First-principles data

1. Ba3CaAu in Pm-3m: GGA-PBEsol cell volume per atom 50 Å^3/atom
2. Rb5InC2O6F2 in Pm: HSE cell volume per atom 20 Å^3/atom
3. Nb3Ru in Immm: GGA-PBEsol (remark: without LO-TO splitting) highest phonon wavenumber at q = 0 (without LO–TO splitting) 264 cm-1
4. YZrPb in P4/nmm: r²SCAN DOS within ~0.4 eV of EF 0.696 states/eV per atom
5. Heusler TiCo2Si: HSE (remark: without LO-TO splitting) highest phonon wavenumber at q = 0 (without LO–TO splitting) 315 cm-1
6. Ag4S3O3 in P1, +2% biaxial strain in the (100) plane: r²SCAN maximum first-shell bond length around silver 2.364 Å, out-of-plane strain ε⊥ for the (100) orientation -3.645 %
7. Au2CdSiS4 in Pmn21: vdW-DF-cx (remark: doubtful: it includes the strain energy of another functional's geometry) E_form -0.4 eV per atom
8. BaLa2Zn2 in Cmmm: PET-OMat-S (machine-learned potential) Hill-averaged shear modulus GH 9.07 GPa, E_VRH 21.92 GPa, ν_VRH 0.209, polycrystalline P-wave velocity 2.139 km s⁻¹, isotropic aggregate VS 1.298 km s⁻¹, Debye temperature derived from elastic moduli 132.2 K
9. CaAuAg3 in I4mm: PET-OMat-S (machine-learned potential) second-order elastic constant C11 59.44 GPa, second-order elastic constant C12 63.56 GPa, second-order elastic constant C13 56.41 GPa, second-order elastic constant C33 97.77 GPa, second-order elastic constant C44 19.46 GPa
10. Si3Ge7 in R3m, ε_biax = +1% in the (0001) plane: r²SCAN a-axis lattice constant 3.999 Å, c 48.30 Å, mass density 4.414 g/cm^3, average nearest-neighbor distance 2.425 Å, d_min(Ge–first shell) 2.399 Å, maximum first-shell bond length around germanium 2.453 Å
11. Pt2CuGa in Pmmm: LDA (VWN) theoretical band-gap energy 0.0 eV
12. LaBiAl2O6 in Imm2: LDA (remark: doubtful: this method may have relaxed the cell to another structure than the given one) conduction-band effective mass 0.31 m₀
13. In4AuSbAs4 in Imm2: GGA-PBEsol isotropic aggregate VS 1.408 km s⁻¹, Debye temperature derived from elastic moduli 155.4 K
14. TaW5 in Cmmm, -3.6% axial strain in the [001] direction: HISS DOS within ~0.2 eV of EF 0.219 states/eV per atom, strain energy Es 27.36 meV/atom, uniaxial stress σ (positive in tension) -15.04 GPa
15. SrBe2PAs in I4mm: TM E_form -0.7 eV per atom
16. SrLa2SnO6 in R3: GGA-PBEsol Hill-averaged shear modulus GH 44.12 GPa, E_VRH 116.0 GPa, second-order elastic constant C11 209.2 GPa, second-order elastic constant C12 114.1 GPa, second-order elastic constant C13 69.95 GPa